Formula  Symmetry  Case  Theory  γ_surf [J m-2]
trigonal CoNiAs2  P-3m1, #164  (11-20) face, slab thickness = 5.4 Å  SevenNet-l3i5 (machine-learned potential)  1.01
trigonal In3NPAs  P3m1, #156  (11-20) face, slab thickness = 4.0 Å  PET-MAD-S 1.6 (machine-learned potential)  0.40